amorphous InGaZnO4, O atom (bonded to 1 In and 2 Ga; 3.95 Å from the defect) at interstitial H (charge +1; as a hydroxyl; nearest metals Zn at 2.5 Å, Ga at 2.5 Å, In at 2.6 Å, In at 3.4 Å and In at 3.4 Å) by LAK on r2SCAN geometries (remark: such values missed their lab check; a learned potential made the glass) => ¹⁷O quadrupole coupling C_Q (eQV_zz/h) 4.92 MHz